ZrSiSb [No. 62] by r2SCAN, from the optical spectrum -> ω_p,intra 3.45 eV
La₃Po₄ [No. 65] by r2SCAN -> net magnetization 0.00 μB per atom
Ge₂SeBr₂ [No. 8] by r2SCAN+rVV10 -> ΔE_f -0.38 eV per atom
RhFeO₃ [No. 148] by r2SCAN+U -> net magnetization 0.00 μB per atom
Ti₂O₃F [No. 58] by r2SCAN+rVV10 -> width of the transparency window above the lowest plasmon 1.85 eV, bandwidth of hyperbolic dispersion 1.09 eV, chroma √(a*² + b*²) 42, L* value 58, CIELAB a* 23, yellowness (b*) 35
I₂O₅ [No. 36] by r2SCAN+D4 -> cell volume per atom 15.9 Å^3/atom
K3BAs2 [C2/c] by r2SCAN+rVV10 -> ΔE_f -0.50 eV per atom
ZrSCl [P3m1] by r2SCAN+rVV10 -> cell volume per atom 22.2 Å^3/atom
PtMgLi₂ [No. 216] by r2SCAN -> average interband ε_2 from 800 to 2500 nm 31.0, mean absorption cross section per unit volume of a small sphere in water at wavelengths from 700 to 1350 nm 3.4 μm² per μm³, mean absorption cross section per unit volume of a small sphere in water at wavelengths from 400 to 700 nm 25.5 μm² per μm³
Th₃CuPO₅ [No. 156], temperature: 300 by Boltzmann equation in r2SCAN -> average lattice thermal conductivity at 300 K from the Boltzmann transport equation with r2SCAN 7.20 W/mK, minimum over directions of the r2SCAN lattice thermal conductivity (LTC) at 300 K 1.93 W/mK, lattice thermal conductivity anisotropy κ_max/κ_min at 300 K (r2SCAN) 5.1, average frequency-normalised phonon broadening at 300 K at the r2SCAN level 2.1 %, ratio of coherence conductivity κ_c to total lattice thermal conductivity κ_L at 300 K (BTE with the r2SCAN functional) 4 %
AcSrClF₄ [No. 160] by r2SCAN+rVV10 -> ΔE_f -4.15 eV per atom
ZrCl [No. 166] by HSE06 -> calculated bandgap energy 0.00 eV
NaLi₂B₃F₁₂ [No. 63] by r2SCAN (remark: without LO-TO splitting) -> ω_max(Γ) 1169 cm^-1
Rh₂La₂I [No. 194] by r2SCAN+rVV10 -> cell volume per atom 28.1 Å^3/atom
GaGe₂As [No. 160] by HSE06 -> calculated smallest direct band-gap energy E_g,dir 1.11 eV
ThAu₂F₆ [No. 189] by r2SCAN -> net magnetization 0.00 μB per atom
ZrSnS4 [P-3m1] by r2SCAN+rVV10 -> net magnetization 0.00 μB per atom
ScCsH₃ [No. 194] by r2SCAN+rVV10 -> net magnetization 0.00 μB per atom
GeBrF₇ [No. 38] by r2SCAN+rVV10 -> ΔE_f -1.81 eV per atom
delafossite LuAgO2 [R-3m] by r2SCAN -> ΔE_f -2.47 eV per atom
NbTiLaO₆ [No. 8] by r2SCAN -> ΔE_f -3.37 eV per atom
KBrO₃ [No. 160] by r2SCAN -> ω_max(Γ) without LO-TO splitting 800 cm^-1, phonon frequency ω of the strongest Raman-active mode with 700 < ω < 1400 cm⁻¹ 800 cm^-1, absolute Raman efficiency of the dominant line in the 700–1400 cm⁻¹ window 418.6 10⁻⁹ per cm and steradian, Raman efficiency summed over all non-longitudinal modes between 700 and 1400 cm⁻¹ 712.9 10⁻⁹ per cm and steradian, Raman area ratio A_peak/A_total (strongest peak within 700–1400 cm⁻¹ over full spectrum) 48 %
Ca₃O₄H₂ [No. 166] by r2SCAN+rVV10 -> D_calc 2.92 g/cm3, ΔE vs. competing phases 12 meV atom⁻¹, atomization energy per atom 5.11 eV per atom
BeCa₂Si₃N₆ [No. 1] by r2SCAN -> D_calc 3.31 g/cm3, ΔE vs. competing phases 1 meV atom⁻¹, atomization energy per atom 5.65 eV per atom
Ga₂LiSbO₆ [No. 31] by r2SCAN -> ΔE_f -1.95 eV per atom
KGe₂H [No. 156] by r2SCAN -> minimum direct band gap in r2SCAN (starting point of the model) 0.96 eV
Sn₂SeS [No. 31] by vdW-DF3-opt2 -> ΔE_f -0.50 eV per atom
CdK₅As₂ [No. 164] by r2SCAN+rVV10 -> calculated bandgap energy 0.00 eV
RaPdF6 [R-3] by r2SCAN -> ΔE_f -2.60 eV per atom
PtCs₃Ge₄ [No. 132] by r2SCAN+rVV10 -> cell volume per atom 38.9 Å^3/atom
PdP₂ [No. 15] by r2SCAN, of the electrons alone, at long wavelengths -> index of refraction (n) 4.300, refractive index anisotropy (Δn) 0.291
BeCuNi₂ [No. 225] by r2SCAN -> net magnetization 0.00 μB per atom